Calculated properties

With PBEsol on r2SCAN+rVV10 geometries, we obtain for an unsupported (001) nanosheet of 5 cation layers taken from the Pbcn polymorph of TiO2 (isostructural with α-PbO2) (orientation given in the axes of a 4.5 × 5.5 × 4.9 Å cell, both faces clean) (remark: not checked against measurements; these methods wrongly put other TiO2 phases below rutile) an energy relative to the bulk rutile (P42/mnm) phase of 360.0 meV per cation and an energy of the crystal that it was cut from relative to the bulk rutile (P42/mnm) phase of -23.0 meV per cation.